DFT results

formula	symmetry	method	result	observed
hafnium tantalum carbide (HfTa2C3)	C2/m, #12	DFT (r2SCAN)	ρ 13.84 g/cc; mean distance to the closest neighbouring atom 2.249 Å	-
magnesium metatitanate	Pm-3m, #221	DFT-PBEsol	lowest zone-center optical phonon frequency (negative if imaginary) -248.9 cm⁻¹; orientationally averaged electronic relative permittivity ε_r,∞ 6.431; mean long-wavelength refractive index 2.536; signed birefringence (n_ε − n_ω) 0.000	MgTiO3 (geikielite (hexagonal), R-3): refractive index 2.19 (mean index)